Relaxed structures from a DFT study of the reaction Rh(CH2CHCH2)(CO)2* → Rh(CH2CHCH)(CO)2* + H* on Rh(211) precovered with 7.5 CO per nm²

They can include metastable forms and reference structures, such as a clean host or a free molecule. Learned potentials proposed many of the starting structures, and made any amorphous part.

A slab (C8O8Rh72), relaxed in rev-vdW-DF2 with the first 36 atoms held:
88
Lattice="10.4379 0 0 -2.0876 10.227 0 0 0 25" pbc="T T F"
Rh 9.394 0.852 6
Rh 7.307 2.557 6
Rh 5.219 4.261 6
Rh 3.131 5.966 6
Rh 1.044 7.67 6
Rh -1.044 9.375 6
Rh 3.479 0 6.778
Rh 1.392 1.704 6.778
Rh -0.696 3.409 6.778
Rh 7.654 5.114 6.778
Rh 5.567 6.818 6.778
Rh 3.479 8.523 6.778
Rh 5.915 0.852 7.556
Rh 3.827 2.557 7.556
Rh 1.74 4.261 7.556
Rh -0.348 5.966 7.556
Rh 8.002 7.67 7.556
Rh 5.915 9.375 7.556
Rh 0 0 8.334
Rh 8.35 1.704 8.334
Rh 6.263 3.409 8.334
Rh 4.175 5.114 8.334
Rh 2.088 6.818 8.334
Rh 0 8.523 8.334
Rh 2.436 0.852 9.112
Rh 0.348 2.557 9.112
Rh 8.698 4.261 9.112
Rh 6.611 5.966 9.112
Rh 4.523 7.67 9.112
Rh 2.436 9.375 9.112
Rh 6.959 0 9.89
Rh 4.871 1.704 9.89
Rh 2.783 3.409 9.89
Rh 0.696 5.114 9.89
Rh -1.392 6.818 9.89
Rh 6.959 8.523 9.89
Rh 9.391 0.849 10.638
Rh 7.302 2.551 10.632
Rh -1.046 9.363 10.648
Rh 5.208 4.256 10.65
Rh 3.122 5.953 10.657
Rh 1.036 7.659 10.657
Rh 1.384 1.684 11.406
Rh 9.734 3.398 11.408
Rh 7.644 5.1 11.401
Rh 5.548 6.803 11.422
Rh 3.466 8.5 11.424
Rh 1.38 10.215 11.423
Rh 5.909 0.855 12.176
Rh 3.834 2.56 12.209
Rh 1.751 4.26 12.205
Rh -0.348 5.974 12.207
Rh 8.011 7.678 12.188
Rh 5.916 9.38 12.177
Rh 10.412 0.007 13
Rh 8.354 1.705 13.012
Rh 6.279 3.407 12.976
Rh 2.059 6.787 12.965
Rh 4.158 5.083 13.108
Rh -0.008 8.5 13.092
Rh 0.329 2.511 13.69
Rh 8.664 4.217 13.697
Rh 6.62 5.936 13.74
Rh 2.398 0.843 13.759
Rh 4.507 7.66 13.864
Rh 2.438 9.348 13.854
Rh 6.971 0.05 14.47
Rh 4.926 1.774 14.549
Rh 7.002 8.521 14.468
Rh 2.724 3.371 14.594
Rh 0.662 5.048 14.552
Rh 8.986 6.766 14.581
C 4.893 5.895 14.903
C 0.639 9.343 14.895
C 3.473 8.471 15.411
C 6.556 1.623 15.717
C 1.925 4.59 16.048
C -0.76 5.457 15.953
O 4.84 5.564 16.04
C 8.08 7.868 16.035
O 0.355 9.168 16.033
C 3.784 2.435 16.07
O 7.085 2.097 16.643
O 3.327 8.324 16.564
O 9.392 5.083 17.023
O 3.713 2.272 17.222
O 2.115 4.863 17.163
O 8.065 8.045 17.187
